Task: estimate the r2SCAN meta-GGA result for MnNiAs (Pnma).
Answer: volume 13.9 Å³ per atom

Q: What does r2SCAN meta-GGA give for CoPt2Zn8 (Immm)?
A: The volume is 14.1 Å³ per atom.